Calculated properties

- Sr2SeS (R-3m): HSE06 atomic volume 29.1 Å3/atom
- TlCoS2 (#166): r2SCAN theoretical density 7.27 g/cm^3, ΔE vs. competing phases 82 meV/atom, cohesive energy of the solid 3.58 eV/atom, density of states at the Fermi level 0.41 per eV per atom
- CaPdCd (#62): r2SCAN heat of formation -0.63 eV/atom
- CoNiSnSb (P3m1): r2SCAN minimum eigenvalue of the electron-phonon resistivity tensor ρ_e-ph at 300 K 7.36 μΩ-cm, ratio of the largest to the smallest principal resistivity 2.61, phonon-limited resistivity at 77 K from the Ziman formula (r2SCAN) 1.55 μΩ-cm, phonon-limited (1/ρ)(dρ/dT) at T = 300 K from r2SCAN 0.358 % per K, τ_Drude (300 K, r2SCAN) 15.4 fs, plasma energy ħω_p (r2SCAN) 5.85 eV